Calculated properties

Compound & Symmetry & Case & Method & Remark & Result & experimental value \\
\hline
Sn2GeSi & R-3m & +2.4% biaxial strain in the (11-20) plane, other dimensions held & r2SCAN & - & mean density of states in a window of roughly ±0.2 eV centred on E_F 0.114 states/eV per atom; mean biaxial stress (tension positive) 2.919 GPa & - \\
La2OsRhSi4 (lanthanum osmium rhodium silicide) & Amm2 & - & PBEsol & - & mean density of states in a window of roughly ±0.2 eV centred on E_F 0.453 states/eV per atom & - \\
Pb2FeNbO6 & Fm-3m & - & optB86b-vdW+SOC & not the ground state & mean density of states in a window of roughly ±0.2 eV centred on E_F 0.187 states/eV per atom; largest single-site spin moment (m_max) 3.919 Bohr magnetons; highest atom-resolved orbital moment m_L in absolute value 0.027 Bohr magnetons & PbFe0.5Nb0.5O3 (alloy, rhombohedral perovskite, R3): ordered moment 0.8 μB (polycrystal, for Fe, 77 K, neutron diffraction) \\
ZnRhF6 & R-3 & - & AM05 & - & mean density of states in a window of roughly ±0.2 eV centred on E_F 0.827 states/eV per atom; spin polarisation near the Fermi level -91.62 %; largest single-site spin moment (m_max) 0.627 Bohr magnetons & - \\
Hf4C2AsSe & P-6m2 & -0.75% biaxial strain in the (0001) plane & TPSS & - & mean density of states in a window of roughly ±0.2 eV centred on E_F 0.308 states/eV per atom & - \\
HfCdGa2 & P4/mmm & on the lattice of HfZnGa2 & PBEsol & - & mean density of states in a window of roughly ±0.2 eV centred on E_F 0.275 states/eV per atom; ⟨v_F⟩ 8.479 10⁵ m/s; shear modulus (VRH average) 77.71 GPa; Young's modulus (Voigt–Reuss–Hill average) 201.6 GPa; elastic constant C11 254.9 GPa; elastic constant C12 142.6 GPa & - \\
Sr2NiReO6 (strontium nickel rhenium oxide) & Fm-3m & - & PBEsol & - & mean density of states in a window of roughly ±0.2 eV centred on E_F 0.591 states/eV per atom; spin polarisation near the Fermi level 52.61 %; largest single-site spin moment (m_max) 1.547 Bohr magnetons & - \\
Pd2Si & P63/mmc & on the lattice of Co2Si & r2SCAN & - & mean density of states in a window of roughly ±0.2 eV centred on E_F 0.290 states/eV per atom & - \\
RuCo4Si5 (ruthenium cobalt silicide) & Cmmm & - & r2SCAN & - & mean density of states in a window of roughly ±0.2 eV centred on E_F 0.317 states/eV per atom; spin polarisation near the Fermi level -9.03 %; largest single-site spin moment (m_max) 0.987 Bohr magnetons & - \\
Ta & Cccm & - & r2SCAN+SOC & - & mean density of states in a window of roughly ±0.2 eV centred on E_F 0.805 states/eV per atom & - \\
antiperovskite InLa3N & Pm-3m & +1.5% (001) biaxial strain & WC+SOC & - & mean density of states in a window of roughly ±0.2 eV centred on E_F 0.546 states/eV per atom & - \\
Ni2Ag2In5Bi & P3m1 & - & rSCAN & - & mean density of states in a window of roughly ±0.2 eV centred on E_F 0.458 states/eV per atom & - \\
CoAl2Ge2 & C2/m & on the lattice of CoAl2Si2 & r2SCAN & - & mean density of states in a window of roughly ±0.2 eV centred on E_F 0.248 states/eV per atom & - \\
Ti3SiC & Cmcm & - & HSE06 & - & mean density of states in a window of roughly ±0.2 eV centred on E_F 0.454 states/eV per atom; shear modulus (VRH average) 122.8 GPa; Young's modulus (Voigt–Reuss–Hill average) 301.1 GPa; ν (Hill average) 0.226; longitudinal acoustic velocity (polycrystalline average) 8.702 km/s; S-wave velocity of the polycrystalline material 5.177 km/s & - \\
Mg4PdCu3 intermetallic & P4/mmm & - & r2SCAN-L & - & mean density of states in a window of roughly ±0.2 eV centred on E_F 0.318 states/eV per atom & - \\
HfPd2In intermetallic & P4/mmm & +0.8% (001) biaxial strain & r2SCAN+SOC & - & mean density of states in a window of roughly ±0.2 eV centred on E_F 0.476 states/eV per atom; ⟨v_F⟩ 4.197 10⁵ m/s; strain-induced change in total energy 1.346 meV/atom; mean biaxial stress (tension positive) 1.500 GPa & - \\